First-principles data

[DFT (r2SCAN)] Mg₅La₂Y [I4/mmm]: cell volume per atom = 28.0 Å^3/atom
[DFT (r2SCAN)] ZrTaAg(100) surface [P4/nmm], 6.8-Å-thick slab: density of states N(E) averaged over approximately EF ± 0.2 eV = 1.101 states/eV per atom
[DFT-PBEsol] Mo₂RhPt [P4/mmm], neutral platinum-on-rhodium antisite defect (Pt(Rh)), 32-site supercell, all Δμ = 0 relative to the elemental phases: formation energy E_f = -0.09 eV
[DFT (r2SCAN)] Ir₂Pt [P3̄m1], palladium atom occupying a platinum lattice site (Pd(Pt)), sublattice concentration 1/9: density of states N(E) averaged over approximately EF ± 0.4 eV = 1.118 states/eV per atom
[DFT (r2SCAN)] Hf5N2 [P-1], Bi substituting for Hf (site 3 of 3), 1 in 20: density of states N(E) averaged over approximately EF ± 0.4 eV = 0.512 states/eV per atom
[rVV10] Ag₂SO₃(001) surface [P2₁/c], 14.1-Å-thick slab: ionisation energy = 6.16 eV
[SevenNet-l3i5 (machine-learned potential)] CaPdZn₂Ge [C2], gold atom occupying a zinc lattice site (Au(Zn)) (5-fold site), sublattice concentration 1/10: substitutional energy = -0.43 eV
[WC] Y2RhAl4Ge2 [I4/mmm], (100) surface, 4.2 Å film: density of states N(E) averaged over approximately EF ± 0.2 eV = 0.436 states/eV per atom